Simulation summary

Compound & Symmetry & Case & Functional & Mean atomic volume [Å³/atom] \\
\hline
In3Ga2AsSb4 & R3m & +0.5% biaxial strain in the (0001) plane & GGA-PBEsol & 31.1 \\